r2SCAN meta-GGA predicts that trigonal CaZnSnF6 (P312) has an energy separation ΔE to the next valence band of 2.14 eV. r2SCAN meta-GGA gives tetragonal Ni3AuGa2 (P4/mmm) a density of states at the Fermi level with spin-orbit coupling of 0.46 per eV per atom. r2SCAN meta-GGA predicts that monoclinic Rb2SeS3 (C2/c) has a r²SCAN energy gap without spin-orbit interaction of 1.20 eV. r2SCAN meta-GGA gives monoclinic BaRhSn (P2_1/c) a C_abs/V of a small sphere in water (400–700 nm) of 22 μm²/μm³ and a C_abs/V of a small sphere in water (700–1350 nm) of 6.8 μm²/μm³. r2SCAN meta-GGA gives hexagonal NiPtGa (P6_3/mmc) a volume of 13.1 Å3/atom. r2SCAN meta-GGA gives monoclinic Ni5RuRh4 (C2/m) an electronic density of states at the Fermi level N(EF) of 1.00 per eV per atom. HSE06 hybrid DFT predicts that LaIrO5 (P-1) has a size of the largest magnetic moment inside any iridium atomic sphere of 0.65 μ_B and a size of the largest magnetic moment inside any oxygen atomic sphere of 0.19 μ_B. r2SCAN+rVV10 predicts that tetragonal Rb2SnBr2Cl4 (I4/mmm) has a theoretical smallest direct band-gap energy Eg,dir of 2.30 eV and a theoretical E_gap with SO coupling of 2.20 eV. r2SCAN meta-GGA predicts that rhombohedral Zn3FeCr8Se16 (R3m) has a Bader partial charge averaged over Zn sites of 0.84 e, a Bader partial charge averaged over Fe sites of 0.98 e, a Bader partial charge averaged over Cr sites of 1.28 e and a Bader partial charge averaged over Se sites of -0.86 e. r2SCAN+rVV10 predicts that triclinic C21H28Cl6O3 (P1) has a me*[100] of 4.1 mₑ and an electron mass 5° off the c-axis of 6.2 mₑ. r2SCAN meta-GGA predicts that monoclinic Li3NbO4 (P2/c) has a stiffness matrix element C46 of -28.7 GPa. r2SCAN+rVV10 gives (N2H6)2(N2H5)2(P6O18) (P-1) a 3p-projected electron count per P site in the occupied bands of 1.2, a barycentre of the filled part of the P 3p band referenced to the valence band edge Ev of -5.80 eV, a 2p-projected electron count per O site in the occupied bands of 5.0, a barycentre of the filled part of the O 2p band referenced to the valence band edge Ev of -3.05 eV, a 2p-projected electron count per N site in the occupied bands of 3.8 and a barycentre of the filled part of the N 2p band referenced to the valence band edge Ev of -6.26 eV. r2SCAN+rVV10 gives tetragonal Ba2AgZn3Bi4 (P-4m2) a free-carrier plasma frequency of 4.56 eV, a r.m.s. Fermi speed of 8.64 ×10⁵ m/s, a ρ0λ product of 24.3 ×10⁻¹⁶ Ω m², a plasma frequency along the direction where it is lowest of 1.01 eV, a max. plasma freq. of 5.54 eV and a ρλ along the most favorable axis of 16.6 ×10⁻¹⁶ Ω m². r2SCAN+U gives orthorhombic AlVF5 (Immm) a distance between the nearest aluminum and fluorine atoms of 1.77 Å and a distance between the nearest vanadium and fluorine atoms of 2.03 Å. r2SCAN meta-GGA predicts that cubic LaAg4Sn (F-43m) has a dNN(Ag–Ag) of 2.84 Å, a distance between the nearest silver and tin atoms of 3.33 Å and a distance between the nearest lanthanum and silver atoms of 3.33 Å. HSE06 hybrid DFT predicts that Mo2(PO4)(P2O7) (C2) has a theoretical bandgap energy of 1.35 eV.